formula	symmetry	system	theory	remark	result
HfTiIr4Zn2	P4/mmm	-	DFT-r2SCAN	doubtful: the average over energy may be far from the value at the Fermi level itself, and can even change the other way	D(E) averaged from about 0.4 eV below to about 0.4 eV above EF 0.181 states/eV per atom
Sn2Se3	P-3m1	isolated sheet, 1 monolayer	optB88-vdW	-	enthalpy of formation -0.3 eV atom⁻¹
Cd5ZnSe5Te	P1	S substituting for Se (site 2 of 5), 1 in 10	DFT-HSE06	doubtful: it includes the strain energy of another functional's geometry	substitution energy 0.0 eV
MgRhCoSi	F-43m	(110) slab, d_slab = 6.2 Å	DFT-PBEsol	-	surface formation energy 1.6 J m⁻²
Cu2Al2Se2TeS	P1	-	DFT-r2SCAN	-	density 4.691 g cm⁻³; ⟨dNN⟩ 2.357 Å; unit-cell edge length a 5.628 Å; unit-cell parameter b 5.638 Å; unit-cell parameter c 6.801 Å; Te–neighbour distance averaged over the 4 closest atoms 2.573 Å
Ti6CuNi	P4/mmm	-	DFT-PBEsol	-	D(E) averaged from about 0.4 eV below to about 0.4 eV above EF 1.095 states/eV per atom; E_mix (ref. Ti3Cu and Ti3Ni, both P4/mmm) 10.52 meV atom⁻¹
ZrPd6Zn	P4/mmm	-	r2SCAN+rVV10	-	D(E) averaged from about 0.4 eV below to about 0.4 eV above EF 0.577 states/eV per atom
IrRh8	I4/mmm	O_i⁰ center, 27-atom simulation cell, Ir-rich chemical potentials	vdW-DF-cx	doubtful: it includes the strain energy of another functional's geometry	defect formation enthalpy ΔHf 1.6 eV
H4NI	P4/nmm	-	DFT (LDA)	-	cell volume per atom 12 Å3/atom
CdHg3Se4	I-42m	-	PET-OMat-S (machine-learned potential)	-	cell volume per atom 31 Å3/atom
Ag2TiTe3	Cmc21	-	DFT-PBEsol	-	enthalpy of formation -0.2 eV atom⁻¹
CsBiN	C2/m	(110) surface, 9.2 Å film	DFT (LDA)	doubtful	D(E) averaged from about 0.2 eV below to about 0.2 eV above EF 0.392 states/eV per atom